Calculated properties

The (30-31) face of BaPd3In2 (P6/mmm) was studied in r2SCAN, where its γ_surf equals 0.96 J/m2.